Calculated properties

Within optB88-vdW//rev-vdW-DF2, HCl adsorbed on the Ru(0001) surface (remark: the same calculation in rev-vdW-DF2 missed its lab check; some starts fell apart, so it may be short-lived) is found to have an adsorption energy (negative if bound) of -0.37 eV.
gaseous Si(allyl)Cl3⁻ (doublet, anion of: (allyl)trichlorosilane) was studied in ωB97X-D3(BJ), where its Hirshfeld charge on the Si atom equals 0.17 e, its Hirshfeld charge on the allyl ligand equals -0.26 e, its least positive Hirshfeld charge on one Cl atom equals -0.34 e, its most positive Hirshfeld charge on one Cl atom equals -0.24 e, its Hirshfeld spin population on the Si atom equals 0.55 and its Hirshfeld spin population on the allyl ligand equals 0.05.